Calculated properties

crystal & case & functional & remark & ground-state IAO charge of O [e] \\
\hline
HfO2/SiO2 on Si(001) (model 2) & O atom (bonded to 1 Si at 1.62 Å and 2 Hf at 2.18 to 2.31 Å; 0.1 Å into the amorphous SiO2 from the SiO2/HfO2 interface nearest the channel's lower face) in a stack & HSE06 & one small model of the interface & -0.88 \\
SiO2/Si(110) interface & O atom (bonded to 2 Si at 1.61 to 1.67 Å with an angle of 137°; 3.3 Å from the defect's centre; 0.4 Å into the amorphous SiO2 from the interface) at a Si dangling bond (backed by three Si, a centre of the Pb family) (charge -1; 0.6 Å into the Si from the interface) in a stack & HSE06 & one small model of the interface & -0.90 \\
Al2O3 film on the Al0.25Ga0.75N(0001) substrate & O atom (bonded to 3 Al at 1.76 to 1.86 Å; 2.9 Å from the defect's centre; 1.3 Å into the amorphous Al2O3 from the interface at the N face (000-1) of Al0.25Ga0.75N) at an O vacancy (charge 0; 3.9 Å into the amorphous Al2O3 from the interface at the N face (000-1) of Al0.25Ga0.75N) in a stack & HSE06 & one small model of the interface; the glass has partly ordered & -0.90 \\
SiO2 on the polar planes of SiC (4H polytype) & O atom (bonded to 2 Si at 1.62 to 1.63 Å with an angle of 145°; 3.5 Å from the defect's centre; 3.8 Å into the amorphous SiO2 from the interface at the Si face (0001) of 4H-SiC) at a Si dangling bond (backed by three O) (charge -1; 4.7 Å into the amorphous SiO2 from the interface at the Si face (0001) of 4H-SiC) in a stack & HSE06 & one small model of the interface & -0.92 \\
m-HfO2(001) on a-SiO2 & O atom (bonded to 1 Si at 1.59 Å and 1 Hf at 2.01 Å with an angle of 146°; 1.3 Å into the amorphous SiO2 from the interface) in a stack & HSE06 & one small model of the interface & -0.86 \\
amorphous Al2O3 with an amorphous HfO2 overlayer & O atom (bonded to 4 Hf at 2.11 to 2.60 Å; 5.7 Å into the amorphous HfO2 from the interface) in a stack & HSE06 & one small model of the interface & -0.82 \\
amorphous Al2O3 on the (-201) surface of β-Ga2O3 & O atom (bonded to 3 Al at 1.78 to 1.93 Å; 2.3 Å from the defect's centre; 4.6 Å into the amorphous Al2O3 from the interface) at an O vacancy (charge 0; 5.4 Å into the amorphous Al2O3 from the interface) in a stack & HSE06 & one small model of the interface; the glass has partly ordered & -0.90 \\
amorphous In3GaZn2O8 with an amorphous Al2O3 overlayer & O atom (bonded to 1 H at 0.98 Å, 1 Al at 1.97 Å and 1 In at 2.06 Å; bonded to the added H; 2.0 Å into the amorphous In3GaZn2O8 from the interface) at an O vacancy with added H (charge +3; 2.2 Å into the amorphous In3GaZn2O8 from the interface) in a stack & HSE06 & one small model of the interface; includes a wider rearrangement of the stack; atoms move off their sites; the passivant doesn't stay bonded at the defect & -0.73 \\
amorphous InGaZnO4 with an amorphous HfO2 overlayer & O atom (bonded to 1 Zn at 1.96 Å and 2 Hf at 1.98 to 2.36 Å; 2.1 Å into the amorphous HfO2 from the interface) in a stack & HSE06 & one small model of the interface & -0.94 \\
amorphous HfO2 on monolayer WSe2 & O atom (bonded to 1 H at 0.97 Å and 1 Hf at 1.92 Å with an angle of 131°; 1.2 Å into the amorphous HfO2 from the interface) in a stack & HSE06 on HSE06+D3(BJ) geometries & one small model of the interface & -0.76 \\
amorphous Al2O3 on amorphous InGaZnO4 & O atom (bonded to 3 Al at 1.77 to 1.82 Å; 1.4 Å into the amorphous Al2O3 from the interface) in a stack & HSE06 & one small model of the interface & -0.91 \\
SiO2 on Si0.75Ge0.25(001) strained to Si & O atom (bonded to 2 Si at 1.64 Å with an angle of 133°; 2.3 Å from the defect's centre; 0.4 Å into the amorphous SiO2 from the interface) at a regular Si-Si bond (charge 0; 1.4 Å into the Si0.75Ge0.25 from the interface) in a stack & HSE06 & one small model of the interface; the alloy is an ordered stand-in; atoms move off their sites & -0.89 \\
HfO2 on the Ga-terminated GaAs(001) surface & O atom (bonded to 3 Hf at 2.02 to 2.52 Å; 1.5 Å into the amorphous HfO2 from the interface) in a stack & HSE06 & one small model of the interface & -0.81 \\
a-HfO2-coated MoS2 monolayer & O atom (bonded to 3 Hf at 2.03 to 2.10 Å; 6.3 Å into the amorphous HfO2 from the interface) in a stack & HSE06 on HSE06+D3(BJ) geometries & one small model of the interface & -0.76 \\
HfO2/Si(001) interface & O atom (bonded to 3 Hf at 2.04 to 2.12 Å; 2.7 Å from the defect's centre; 5.1 Å into the amorphous HfO2 from the interface) at an O vacancy (charge +2; 4.2 Å into the amorphous HfO2 from the interface) in a stack & HSE06 & one small model of the interface; includes a wider rearrangement of the stack; atoms move off their sites; the defect has rebonded away from its first site; not converged with the cell's size & -0.75 \\
amorphous SiO2 with an amorphous ZrO2 overlayer & O atom (bonded to 3 Zr at 2.04 to 2.13 Å; 5.3 Å into the amorphous ZrO2 from the interface) in a stack & HSE06 & one small model of the interface & -0.79 \\